| compound | case | method | remark | result |
|---|---|---|---|---|
| gadolinium-doped HfO<sub>2</sub>, monoclinic P21/c polymorph, 6.25% cation-site substitution, 1.56% of O sites vacant as compensation | stress-free, one quasi-random Hf30Gd2O63 cell | HSE06 | - | average low-frequency dielectric constant at constant strain 16.9; smallest eigenvalue of the static ε<sub>r</sub> tensor at zero strain change 14.6; median principal value of the static relative permittivity tensor, constant strain 17.3; highest principal component of the static clamped-strain permittivity 18.9 |
| (Al, Ta) co-doped monoclinic ZrO<sub>2</sub> (P21/c) with 6.25% Al and 6.25% Ta on the cation sites | clamped to the polar phase's (001) plane at +2% biaxial strain, in its own lowest orientation, one quasi-random Zr28Al2Ta2O64 cell | r2SCAN | not checked against measurements | average low-frequency dielectric constant at constant strain 20.3; clamped out-of-plane static permittivity, with the long and twofold axes both in the film plane 22.9; tr(ε<sub>∞</sub>)/3 4.80; smallest eigenvalue of the static ε<sub>r</sub> tensor at zero strain change 17.0; median principal value of the static relative permittivity tensor, constant strain 21.0; highest principal component of the static clamped-strain permittivity 22.9 |
| tetragonal ZrO<sub>2</sub> in P42/nmc with La at 12.5% and Ge at 6.25% of the cation sites and O vacancies at 3.12% of the O sites for charge neutrality | stress-free, one quasi-random Zr26La4Ge2O62 cell | r2SCAN+rVV10 | this method missed its lab check; the tetragonal cell is distorted, and is tetragonal only on average | average low-frequency dielectric constant at constant strain 32.7; smallest eigenvalue of the static ε<sub>r</sub> tensor at zero strain change 28.9; median principal value of the static relative permittivity tensor, constant strain 32.2; highest principal component of the static clamped-strain permittivity 36.9 |
| Be-substituted rocksalt MgO (1 Be_Mg per 16-f.u. cell) | (111) film at -2% biaxial strain, space group Cm, pseudocubic axes a ≤ b ≤ c, single domain at 0 K and fixed strain | r2SCAN+rVV10 with PBEsol's Born charges and ε∞ | this method missed its lab check; r2SCAN+rVV10 misses the rise in permittivity seen in real (Be,Mg)O films | mean static dielectric constant ε<sub>0</sub> 9.29; total (electronic + ionic) out-of-plane dielectric constant 9.88; ε<sub>a</sub>(0) 9.21; zero-frequency dielectric constant for E ∥ b 9.21; static dielectric tensor component ε<sub>cc</sub> 9.45 |
| tetragonal (P42/nmc) ZrO<sub>2</sub> co-doped with 12.5 at.% In and 12.5 at.% Nb (cation basis) | stress-free, one quasi-random Zr24In4Nb4O64 cell | r2SCAN+rVV10 | this method missed its lab check; functionals disagree widely | average low-frequency dielectric constant at constant strain 58.4; smallest eigenvalue of the static ε<sub>r</sub> tensor at zero strain change 18.4; median principal value of the static relative permittivity tensor, constant strain 62.9; highest principal component of the static clamped-strain permittivity 93.9 |
| perovskite SrTiO3 with 1 Y for Ti and 1 Nb for Ti in 4 formula units | lowest arrangement found, stress-free, space group P1, pseudocubic axes a ≤ b ≤ c, single domain at 0 K and fixed strain | r2SCAN+rVV10 with PBEsol's Born charges and ε∞ | this method missed its lab check; the cell is polar, so this may be a frozen ferroelectric's response; omits the quantum motion that keeps real SrTiO3 non-polar | mean static dielectric constant ε<sub>0</sub> 39.3; ε<sub>a</sub>(0) 36.9; zero-frequency dielectric constant for E ∥ b 37.1; static dielectric tensor component ε<sub>cc</sub> 43.8 |
| lanthanum-doped ZrO<sub>2</sub>, monoclinic P21/c polymorph, 6.25% cation-site substitution, 1.56% of O sites vacant as compensation | clamped to the polar phase's (001) plane at -3% biaxial strain, in its own lowest orientation, one quasi-random Zr30La2O63 cell | LDA | not checked against measurements | average low-frequency dielectric constant at constant strain 19.2; static κ normal to the film at fixed strain, long axis out-of-plane, 2-fold axis in-plane 16.9; tr(ε<sub>∞</sub>)/3 5.35; smallest eigenvalue of the static ε<sub>r</sub> tensor at zero strain change 16.8; median principal value of the static relative permittivity tensor, constant strain 19.8; highest principal component of the static clamped-strain permittivity 21.0 |
| polar orthorhombic (Pca21) HfO<sub>2</sub> with Y on 12.5% of the cation sites and compensating vacancies on 3.12% of the O sites | (111) film at 0% biaxial strain, one quasi-random Hf28Y4O62 cell | r2SCAN+rVV10 | not checked against measurements | average low-frequency dielectric constant at constant strain 22.1; κ along the surface normal of the film (static, fixed strain) 21.5; tr(ε<sub>∞</sub>)/3 4.58; ε<sub>aa</sub>(0) at fixed strain, a being the long axis 19.1; static relative permittivity ε<sub>r</sub> along the b axis at constant strain 22.3; static relative permittivity ε<sub>r</sub> along the polar c-axis at constant strain 24.9 |
| rutile TiO2 with 1 Si for Ti in 16 formula units | stress-free, space group Fmmm, the ideal rutile cell's axes a ≤ b, single domain at 0 K and fixed strain | LDA | the same calculation in r2SCAN+rVV10 missed its lab check; functionals disagree on whether it's polar; undoped rutile TiO2 comes out much too soft | mean static dielectric constant ε<sub>0</sub> 178; ε<sub>a</sub>(0) 128; zero-frequency dielectric constant for E ∥ b 128; static dielectric tensor component ε<sub>cc</sub> 279 |
| polar orthorhombic (Pca21) ZrO<sub>2</sub> with Pr on 6.25% of the cation sites and compensating vacancies on 1.56% of the O sites | stress-free, one quasi-random Zr30Pr2O63 cell | r2SCAN+rVV10 | - | average low-frequency dielectric constant at constant strain 25.9; ε<sub>aa</sub>(0) at fixed strain, a being the long axis 21.9; static relative permittivity ε<sub>r</sub> along the b axis at constant strain 27.0; static relative permittivity ε<sub>r</sub> along the polar c-axis at constant strain 28.9 |
| polar orthorhombic (Pca21) ZrO2 with Te on 6.25% of the cation sites | stress-free, one quasi-random Zr30Te2O64 cell | LDA | - | average low-frequency dielectric constant at constant strain 25.6; ε<sub>aa</sub>(0) at fixed strain, a being the long axis 23.1; static relative permittivity ε<sub>r</sub> along the b axis at constant strain 28.1; static relative permittivity ε<sub>r</sub> along the polar c-axis at constant strain 25.6 |
| P42/nmc-phase Hf<sub>0.5</sub>Zr<sub>0.5</sub>O<sub>2</sub> whose cation sites are 18.8% Er and whose O sites are 4.69% vacant, the vacancies compensating the dopant | stress-free, one quasi-random Hf13Zr13Er6O61 cell | PBEsol | the same calculation in r2SCAN+rVV10 missed its lab check; the tetragonal cell is distorted, and is tetragonal only on average; nearer to cubic than to tetragonal | average low-frequency dielectric constant at constant strain 31.2; smallest eigenvalue of the static ε<sub>r</sub> tensor at zero strain change 27.5; median principal value of the static relative permittivity tensor, constant strain 28.3; highest principal component of the static clamped-strain permittivity 37.8 |
| rutile TiO<sub>2</sub> with 1 Ti replaced by Al and 1 interstitial hydrogen in a supercell of 8 formula units | lowest arrangement found, (101) film clamped to the lattice of RuO2, space group P1, the ideal rutile cell's axes, single domain at 0 K and fixed strain | r2SCAN+rVV10 with PBEsol's Born charges and ε∞ | this method missed its lab check; for one orientation of the dopants; undoped rutile TiO2 comes out much too soft | mean static dielectric constant ε<sub>0</sub> 103; total (electronic + ionic) out-of-plane dielectric constant 116; ε<sub>a</sub>(0) 114; zero-frequency dielectric constant for E ∥ b 79.9; static dielectric tensor component ε<sub>cc</sub> 115 |
| anatase TiO2 with 1 La for Ti and 1 interstitial H in 8 formula units | lowest arrangement found, stress-free, space group P1, the ideal anatase cell's axes a ≤ b, single domain at 0 K and fixed strain | PBEsol | the same calculation in r2SCAN+rVV10 missed its lab check; the cell is polar, so this may be a frozen ferroelectric's response | mean static dielectric constant ε<sub>0</sub> 44.4; ε<sub>a</sub>(0) 67.9; zero-frequency dielectric constant for E ∥ b 36.8; static dielectric tensor component ε<sub>cc</sub> 28.4 |
| P42/nmc-phase ZrO<sub>2</sub> whose cation sites are 6.25% Gd and whose O sites are 1.56% vacant, the vacancies compensating the dopant | clamped to the polar phase's (111) plane at +1% biaxial strain, in its own lowest orientation, one quasi-random Zr30Gd2O63 cell | r2SCAN | the same calculation in r2SCAN+rVV10 missed its lab check; the tetragonal cell is distorted, and is tetragonal only on average | average low-frequency dielectric constant at constant strain 38.3; static ε^S<sub>33</sub> in the film frame, fourfold axis at ~55° to the film normal 32.1; smallest eigenvalue of the static ε<sub>r</sub> tensor at zero strain change 20.8; median principal value of the static relative permittivity tensor, constant strain 39.7; highest principal component of the static clamped-strain permittivity 54.3 |
| perovskite SrTiO3 with 5 Ca for Sr in 8 formula units | one quasi-random cell, stress-free, space group Pm, pseudocubic axes a ≤ b ≤ c, single domain at 0 K and fixed strain | LDA | the same calculation in r2SCAN+rVV10 missed its lab check; the perovskite cell's tilts and polarity may come from its cation order; the cell is polar, so this may be a frozen ferroelectric's response; omits the quantum motion that keeps real SrTiO3 non-polar | mean static dielectric constant ε<sub>0</sub> 180; ε<sub>a</sub>(0) 211; zero-frequency dielectric constant for E ∥ b 184; static dielectric tensor component ε<sub>cc</sub> 145 |
| rutile TiO2 with 2 Ga for Ti and 1 O vacancy in 8 formula units | lowest arrangement found, (101) film clamped to the lattice of IrO2, space group P1, the ideal rutile cell's axes, single domain at 0 K and fixed strain | LDA | the same calculation in r2SCAN+rVV10 missed its lab check; for one orientation of the dopants; undoped rutile TiO2 comes out much too soft | mean static dielectric constant ε<sub>0</sub> 80.8; total (electronic + ionic) out-of-plane dielectric constant 76.0; ε<sub>a</sub>(0) 107; zero-frequency dielectric constant for E ∥ b 83.2; static dielectric tensor component ε<sub>cc</sub> 51.8 |
| Hf<sub>0.5</sub>Zr<sub>0.5</sub>O<sub>2</sub> with the tetragonal P42/nmc structure | clamped to the polar phase's (001) plane at 0% biaxial strain, in its own lowest orientation, one quasi-random Hf16Zr16O64 cell | PBEsol | the same calculation in r2SCAN+rVV10 missed its lab check | average low-frequency dielectric constant at constant strain 71.6; static κ normal to the film at fixed strain, in-plane fourfold axis 100.1; smallest eigenvalue of the static ε<sub>r</sub> tensor at zero strain change 18.5; median principal value of the static relative permittivity tensor, constant strain 96.1; highest principal component of the static clamped-strain permittivity 100.4 |
| C-alloyed polar Pca2₁ HfO<sub>2</sub> with C on 6.25% of cation sites | stress-free, one quasi-random Hf30C2O64 cell | r2SCAN | - | average low-frequency dielectric constant at constant strain 20.5; ε<sub>aa</sub>(0) at fixed strain, a being the long axis 18.5; static relative permittivity ε<sub>r</sub> along the b axis at constant strain 20.8; static relative permittivity ε<sub>r</sub> along the polar c-axis at constant strain 22.1 |
| Te-substituted anatase TiO<sub>2</sub> (3 Te on Ti sites per 8 formula units) | one quasi-random cell, stress-free, space group P1, the ideal anatase cell's axes a ≤ b, single domain at 0 K and fixed strain | r2SCAN+rVV10 with PBEsol's Born charges and ε∞ | this method missed its lab check; the anatase cell is partly reconstructed; the cell is polar, so this may be a frozen ferroelectric's response | mean static dielectric constant ε<sub>0</sub> 32.7; ε<sub>a</sub>(0) 21.4; zero-frequency dielectric constant for E ∥ b 28.3; static dielectric tensor component ε<sub>cc</sub> 48.4 |
| Hf-substituted rutile TiO<sub>2</sub> (1 Hf_Ti per 8-f.u. cell) | (110) film at +2% biaxial strain, space group Cm, the ideal rutile cell's axes a ≤ b, single domain at 0 K and fixed strain | PBEsol | the same calculation in r2SCAN+rVV10 missed its lab check; functionals disagree on whether it's polar; for one orientation of the dopants; the cell is polar, so this may be a frozen ferroelectric's response; undoped rutile TiO2 comes out much too soft | mean static dielectric constant ε<sub>0</sub> 159; total (electronic + ionic) out-of-plane dielectric constant 95.9; ε<sub>a</sub>(0) 102; zero-frequency dielectric constant for E ∥ b 102; static dielectric tensor component ε<sub>cc</sub> 274 |
| monoclinic (P21/c) ZrO2 with Sm on 18.8% of the cation sites and compensating vacancies on 4.69% of the O sites | stress-free, one quasi-random Zr26Sm6O61 cell | PBEsol | - | average low-frequency dielectric constant at constant strain 20.2; smallest eigenvalue of the static ε<sub>r</sub> tensor at zero strain change 17.8; median principal value of the static relative permittivity tensor, constant strain 20.8; highest principal component of the static clamped-strain permittivity 22.1 |
| tetragonal (P42/nmc) Hf0.5Zr0.5O2 with La on 3.12% of the cation sites and Ta on 3.12% of the cation sites | stress-free, one quasi-random Hf15Zr15LaTaO64 cell | PBEsol | the same calculation in r2SCAN+rVV10 missed its lab check; functionals disagree widely | average low-frequency dielectric constant at constant strain 70.3; smallest eigenvalue of the static ε<sub>r</sub> tensor at zero strain change 20.1; median principal value of the static relative permittivity tensor, constant strain 86.9; highest principal component of the static clamped-strain permittivity 103.9 |
| tetragonal P42/nmc HfO<sub>2</sub> with Ta substituting 12.5% of the cation sites and N substituting 6.25% of the anion sites | stress-free, one quasi-random Hf28Ta4O60N4 cell | HSE06 | the same calculation in r2SCAN+rVV10 missed its lab check; the tetragonal cell is distorted, and is tetragonal only on average | average low-frequency dielectric constant at constant strain 28.6; smallest eigenvalue of the static ε<sub>r</sub> tensor at zero strain change 19.1; median principal value of the static relative permittivity tensor, constant strain 27.1; highest principal component of the static clamped-strain permittivity 39.6 |
| Ce-substituted ZrO<sub>2</sub> with the tetragonal P42/nmc structure and an Ce cation fraction of 12.5% | clamped to the polar phase's (111) plane at +2% biaxial strain, in its own lowest orientation, one quasi-random Zr28Ce4O64 cell | r2SCAN+rVV10 | this method missed its lab check; the tetragonal cell is distorted, and is tetragonal only on average | average low-frequency dielectric constant at constant strain 65.3; static ε^S<sub>33</sub> in the film frame, fourfold axis at ~55° to the film normal 32.2; smallest eigenvalue of the static ε<sub>r</sub> tensor at zero strain change 20.6; median principal value of the static relative permittivity tensor, constant strain 40.3; highest principal component of the static clamped-strain permittivity 135.0 |
| 4-formula-unit SrTiO<sub>3</sub> perovskite supercell with 1 Y substituted for Ti and 1 F for O | lowest arrangement found, stress-free, space group P1, pseudocubic axes a ≤ b ≤ c, single domain at 0 K and fixed strain | LDA | the same calculation in r2SCAN+rVV10 missed its lab check; the cell is polar, so this may be a frozen ferroelectric's response; omits the quantum motion that keeps real SrTiO3 non-polar | mean static dielectric constant ε<sub>0</sub> 55.0; ε<sub>a</sub>(0) 93.9; zero-frequency dielectric constant for E ∥ b 40.4; static dielectric tensor component ε<sub>cc</sub> 30.6 |
| orthorhombic Pca2_1 ZrO<sub>2</sub> with Ga and Sc on 3.12% and 3.12% of the cation sites and compensating V_O on 1.56% of the O sites | stress-free, one quasi-random Zr30GaScO63 cell | PBEsol | - | average low-frequency dielectric constant at constant strain 26.9; ε<sub>aa</sub>(0) at fixed strain, a being the long axis 22.8; static relative permittivity ε<sub>r</sub> along the b axis at constant strain 28.1; static relative permittivity ε<sub>r</sub> along the polar c-axis at constant strain 29.9 |
| (In, Nb) co-doped monoclinic HfO<sub>2</sub> (P21/c) with 3.12% In and 3.12% Nb on the cation sites | stress-free, one quasi-random Hf30InNbO64 cell | HSE06 | - | average low-frequency dielectric constant at constant strain 17.4; smallest eigenvalue of the static ε<sub>r</sub> tensor at zero strain change 14.6; median principal value of the static relative permittivity tensor, constant strain 18.0; highest principal component of the static clamped-strain permittivity 19.8 |
| anatase TiO2 with 2 Bi for Ti and 1 O vacancy in 8 formula units | lowest arrangement found, stress-free, space group P-1, the ideal anatase cell's axes a ≤ b, single domain at 0 K and fixed strain | PBEsol | the same calculation in r2SCAN+rVV10 missed its lab check; the anatase cell is probably only metastable | mean static dielectric constant ε<sub>0</sub> 28.5; ε<sub>a</sub>(0) 24.7; zero-frequency dielectric constant for E ∥ b 32.1; static dielectric tensor component ε<sub>cc</sub> 28.7 |
| tetragonal (P42/nmc) HfO2 with Ca on 6.25% of the cation sites and compensating vacancies on 3.12% of the O sites | clamped to the polar phase's (111) plane at 0% biaxial strain, in its own lowest orientation, one quasi-random Hf30Ca2O62 cell | r2SCAN+rVV10 | this method missed its lab check; the tetragonal cell is distorted, and is tetragonal only on average | average low-frequency dielectric constant at constant strain 27.4; static ε^S<sub>33</sub> in the film frame, fourfold axis at ~55° to the film normal 27.4; smallest eigenvalue of the static ε<sub>r</sub> tensor at zero strain change 22.8; median principal value of the static relative permittivity tensor, constant strain 27.3; highest principal component of the static clamped-strain permittivity 32.1 |
| P42/nmc Hf<sub>0.5</sub>Zr<sub>0.5</sub>O<sub>2</sub> containing 12.5 cation% V and compensating cation vacancies on 3.12% of the cation sites | stress-free, one quasi-random Zr14Hf13V4O64 cell | r2SCAN+rVV10 | this method missed its lab check; the tetragonal cell is distorted, and is tetragonal only on average | average low-frequency dielectric constant at constant strain 29.3; smallest eigenvalue of the static ε<sub>r</sub> tensor at zero strain change 21.1; median principal value of the static relative permittivity tensor, constant strain 30.6; highest principal component of the static clamped-strain permittivity 36.3 |
| polar orthorhombic (Pca21) HfO<sub>2</sub> with Al on 6.25% of the cation sites and compensating vacancies on 1.56% of the O sites | stress-free, one quasi-random Hf30Al2O63 cell | PBEsol | - | average low-frequency dielectric constant at constant strain 24.4; ε<sub>aa</sub>(0) at fixed strain, a being the long axis 20.5; static relative permittivity ε<sub>r</sub> along the b axis at constant strain 24.9; static relative permittivity ε<sub>r</sub> along the polar c-axis at constant strain 27.8 |